DFT results

## Rb2PtS2(011) deposited on Cu3AsS4(010)
r2SCAN+rVV10 results
work per unit area to separate the interface into two free surfaces: 0.425 J/m2
shortest film–substrate distance: 3.24 Å
interfacial dipole energy: -2.06 eV

## LaSeF(0001) deposited on AlAs(111)A, fit 3
r2SCAN+rVV10 results
work per unit area to separate the interface into two free surfaces: 1.26 J/m2
shortest film–substrate distance: 2.33 Å
interfacial dipole energy: 0.737 eV

## TmNiSb(110) deposited on hexagonal MoTe2(0001)
r2SCAN+rVV10 results
work per unit area to separate the interface into two free surfaces: 0.769 J/m2
shortest film–substrate distance: 2.51 Å
interfacial dipole energy: -0.448 eV

## film of Cu(100) on YCuS2(100), fit 2
r2SCAN+rVV10 with HSE06 band edges results
remark: this method failed a lab check: a barrier's change between two metals on one substrate
Schottky barrier Φn: 0.698 eV
Schottky barrier Φp: 1.95 eV

## YMnSi (P4/nmm)
r2SCAN results
strain ε of the best symmetry-retaining coincidence lattice with Si(001): 4.4 %
smallest commensurate supercell area on Si(001) with at most 2% strain: 133 Å²
misfit strain ε on Si(001) (optimal simple match with symmetry preserved): 4.4 %
misfit strain for the best simple lattice match to Si(001): 4.4 %

## tetragonal MoO2(101) deposited on TaB(111)
r2SCAN+rVV10 results
work per unit area to separate the interface into two free surfaces: 3.56 J/m2
shortest film–substrate distance: 1.50 Å

## R-3 La4Ti3O12(0001) on R-3m Al4C3(0001)
r2SCAN+rVV10 with HSE06 band edges results
hole barrier from La4Ti3O12 into Al4C3: -3.37 eV
electron barrier from Al4C3 into La4Ti3O12: -1.02 eV

## YSe(100) deposited on AlSb(100)
r2SCAN+rVV10 results
remark: this method failed a lab check: work of separation
work per unit area to separate the interface into two free surfaces: 0.994 J/m2